r2SCAN+rVV10 gives the (111) face of tetragonal Sn$_{4}$In$_{7}$Zn$_{4}$MoSb$_{16}$ (P$\bar{4}$) a surface energy γ of 0.65 J/m2.
DFT-HSE06 predicts that BeGeP2 (Pna21) has an E$_{f}$ of -0.34 eV/atom.
r2SCAN+rVV10 gives monoclinic In$_{31}$IrSb$_{32}$ (Cm) a net magnetization of 0.00 μB per atom.
DFT-r2SCAN predicts that monoclinic Ga$_{2}$NdLaO$_{6}$ (P2$_{1}$/m) has a K$_{0}$ of 182 GPa.
DFT-HSE06 predicts that tetragonal Cu$_{4}$Si$_{5}$O$_{12}$ (I$\bar{4}$) has a net magnetization of 0.00 μB per atom.
DFT-r2SCAN gives the (201) face of monoclinic Ga$_{4}$LaGe$_{2}$ (C2) a surface energy γ of 0.42 J/m2.
DFT-r2SCAN gives the (11$\bar{2}$0) face of trigonal TaAl$_{3}$N$_{4}$ (P3m1) an electron work function of 3.87 eV.
DFT-r2SCAN gives rhombohedral Nb$_{2}$Ta$_{9}$Au$_{3}$CaO$_{30}$ (R3) a ρ$_{calc}$ of 8.72 g/cm^3 and a cohesive energy (E$_{coh}$) of 6.80 eV/atom.